formula & system & theory & surface deformation energy [eV] & interaction energy of the deformed adsorbate and surface [eV] & dispersion component of the adsorption energy from the nonlocal correlation functional [eV] & adsorption-induced change in zero-point energy [eV] \\
\hline
atomic Cl adsorbed on α-cristobalite SiO2(101) with 4.9 F per nm² & θ = 0.61 nm⁻² & r2SCAN+rVV10 & 0.01 & -0.24 & -0.11 & 0.01 \\